{"formula": "zinc-blende InP", "sg": "F-43m", "case": "N migration by the vacancy mechanism, path: the lowest for long-range travel, on P's site, paired with a vacancy of P, charge -1", "xc": "DD-r2SCAN", "remark": "a rival form or path lies close; the same calculation in r2SCAN missed its lab check", "migration volume (positive if pressure raises the barrier) [Å³]": 9.0, "slope of the migration barrier with tensile biaxial strain in the (001) plane (minimum over orientations) [meV/%]": -180, "slope of the migration barrier with tensile biaxial strain in the (001) plane (maximum over orientations) [meV/%]": 52, "slope of the migration barrier with tensile strain under uniaxial stress along [110] (minimum over orientations) [meV/%]": -119, "slope of the migration barrier with tensile strain under uniaxial stress along [110] (maximum over orientations) [meV/%]": 82}